Compound & System & Method & Remark & Integrated IR absorption intensity per cell, summed over both in-plane polarisations [km/mol] \\
\hline
β-Si$_{3}$N$_{4}$(0001) covered with NH$_{2}$ (6.0 nm⁻²) and NH (6.0 nm⁻²) & band of the scissor of NH2 bonded to Si (7 modes per cell) at the reacting site before the step N-H* + MoF6 → N-MoF5* + HF, simulation cell of 1.5 nm² & GGA-PBEsol & not checked against measurements; other bonds also changed, which the equation doesn't show; rough, from few k-points & 52 \\